Formula  Space group  System  Theory  Result
Sc2Ti3Si4(100) surface  #14  sites: 1  RPA, on RPBE's structures  RPA adsorption energy of H -0.61 eV
SrNi2Sb2  I4/mmm  (114) surface, sites: 1  RPA, on RPBE's structures  RPA adsorption energy of H -0.05 eV; RPA adsorption energy of S -1.69 eV; ΔΔE_ads(H − S) at the RPA level 1.64 eV
Hf2CN(10-14) surface  #166  sites: 1  RPA, on RPBE's structures  RPA adsorption energy of H 0.19 eV
LaIr3Ge2(0001) surface  #191  sites: 1  RPA, on RPBE's structures  RPA adsorption energy of H -0.66 eV
Pd4AuCd3(001) surface  #47  -  RPA, on RPBE's structures  RPA adsorption energy of H 0.02 eV; CO adsorption energy E_ads calculated within the random-phase approximation (RPA) -0.93 eV; atomic hydrogen adsorption energy minus CO adsorption energy within the random-phase approximation (RPA) 0.95 eV
Ti2Pd9Sb  P4/mmm  (001) surface  RPA, on RPBE's structures  RPA adsorption energy of H -0.48 eV
BaPd2Ga(100) surface  #59  -  RPA, on RPBE's structures  RPA adsorption energy of H -0.52 eV; CO adsorption energy E_ads calculated within the random-phase approximation (RPA) -0.90 eV; atomic hydrogen adsorption energy minus CO adsorption energy within the random-phase approximation (RPA) 0.38 eV
Pd2Te(100) surface  #62  -  RPA, on RPBE's structures  RPA adsorption energy of H -0.08 eV
SrNi2Ge2(001) surface  #139  -  RPA, on RPBE's structures  RPA adsorption energy of H -0.19 eV; CO adsorption energy E_ads calculated within the random-phase approximation (RPA) -0.76 eV; atomic hydrogen adsorption energy minus CO adsorption energy within the random-phase approximation (RPA) 0.57 eV
L12 Pt3In(111) surface  -  -  RPA, on RPBE's structures  RPA adsorption energy of H -0.56 eV; CO adsorption energy E_ads calculated within the random-phase approximation (RPA) -1.37 eV; atomic hydrogen adsorption energy minus CO adsorption energy within the random-phase approximation (RPA) 0.81 eV
δ-hafnium mononitride(100) surface  -  sites: 1  RPA, on RPBE's structures  RPA adsorption energy of H -0.51 eV
fluorite-type nickel disilicide(111) surface  -  sites: 1  RPA, on RPBE's structures  RPA adsorption energy of H -0.20 eV; RPA adsorption energy of S -0.75 eV; ΔΔE_ads(H − S) at the RPA level 0.55 eV
HfZn(100) surface  #221  sites: 1  RPA, on RPBE's structures  RPA adsorption energy of H -0.97 eV
Ni2ZnSi(110) surface  #225  sites: 2  RPA, on RPBE's structures  RPA adsorption energy of H -0.37 eV
LiRh3(010) surface  #44  sites: 1  RPA, on RPBE's structures  RPA adsorption energy of H -0.84 eV
Pt5ZnAs(001) surface  #123  -  RPA, on RPBE's structures  RPA adsorption energy of H -0.41 eV; CO adsorption energy E_ads calculated within the random-phase approximation (RPA) -1.10 eV; atomic hydrogen adsorption energy minus CO adsorption energy within the random-phase approximation (RPA) 0.69 eV
monoclinic copper germanium sulphide(010) surface  #9  sites: 1  RPA, on RPBE's structures  RPA adsorption energy of H -0.02 eV